Q: What does DFT (r2SCAN) give for GaCsH4 [P42/nmc, #137]?
A: The nearest-neighbour bond length d(Ga–H) is 1.59 Å and the nearest-neighbour bond length d(Cs–H) is 3.25 Å.

Q: What does DFT (r2SCAN) give for Pt4Rh4Ni [I4/mmm, #139]?
A: The fractional change in magnetic moment per fractional change in volume is 3.21 and the bulk modulus is 251 GPa.

Task: estimate the DFT (r2SCAN) result for Zn4CuPt3Ba2 [P-4m2, #115].
Answer: mean Bader basin volume V_Bader of Ba 24.4 Å3, mean Bader basin volume V_Bader of Pt 26.8 Å3, mean Bader basin volume V_Bader of Cu 17.2 Å3 and mean Bader basin volume V_Bader of Zn 15.0 Å3

Q: What does hybrid DFT (HSE06) give for OsAgCl5 [C2/c, #15]?
A: The calculated lowest direct bandgap is 1.80 eV.

Q: What does DFT (r2SCAN) give for Ta3Si [I-4]?
A: The reflectance (λ = 450 nm) is 51 %, the reflectance (λ = 550 nm) is 53 %, the reflectance (λ = 633 nm) is 56 % and the reflectance (λ = 650 nm) is 56 %.

Task: estimate the DFT (r2SCAN) result for TlKRb2Br4 [P2/m, #10].
Answer: r2SCAN Eg w/o SOC 4.16 eV

Task: estimate the r²SCAN + SOC result for Ir3Mn [Cmmm, #65].
Answer: Mn orbital moment for magnetization along the b axis 0.060 μ_B and manganese orbital moment m_orb for S ∥ c 0.073 μ_B

Q: What does hybrid DFT (HSE06) give for OsFrF6 [R-3, #148]?
A: The calculated bandgap is 3.82 eV.

Task: estimate the r²SCAN+U shifted to the HSE06 gap result for MgMn3CrO8 [Cm].
Answer: calculated absorption onset energy minus bandgap 0.32 eV, E_onset (direct absorption, α = 10/μm) 3.44 eV, absorption coefficient at 589 nm from direct transitions 0.00 per μm and photovoltaic efficiency limit of a 0.5 μm film from direct optical transitions 6.9 %

Q: What does DFT (r2SCAN) give for Ni4MgSc5 [P4/mmm, #123]?
A: The average Bader charge of Sc is 1.40 e, the average Bader charge of Mg is -0.20 e and the average Bader charge of Ni is -1.70 e.

Task: estimate the DFT (r2SCAN) result for SrN2 [P42/mnm].
Answer: magnetic moment per atom 0.00 μB/atom

Q: What does DFT (r2SCAN) give for ilmenite-type lithium metaarsenate?
A: The lithium electric field gradient (Vzz) is 0.069 ×10²¹ V/m², the ηQ(Li) is 0.00, the abs(CQ) for Li is 0.066 MHz, the highest zero-field quadrupole resonance frequency of the Li nuclei is 0.033 MHz, the arsenic electric field gradient (Vzz) is 1.52 ×10²¹ V/m² and the ηQ(As) is 0.00.